Calculated properties

We ran r²SCAN on La4Ti2N4TeS3 in No. 38 and found that its ΔH_f is -2.0 eV/atom. We ran r²SCAN+SOC on BeHgS2 in No. 31 (remark: doubtful: it includes the strain energy of another functional's geometry) and found that its ΔH_f is -0.7 eV/atom.